Ag_i in amorphous Al$_2$O$_3$, charge state q = +2, lowest-energy site per supercell, averaged over supercells by r2SCAN meta-GGA (remark: a learned potential made the glass) → Bader charge of Ag 0.93 e, net spin moment 1 μB
one excess Ag atom in amorphous carbon hydrogenated to 36 at.% H, charge state q = 0, lowest-energy site per supercell, averaged over supercells by r2SCAN meta-GGA (remark: the glass is a bond-switching model; charge or spin leaves the guest in some cells) → Bader charge of Ag 0.28 e, net spin moment 1 μB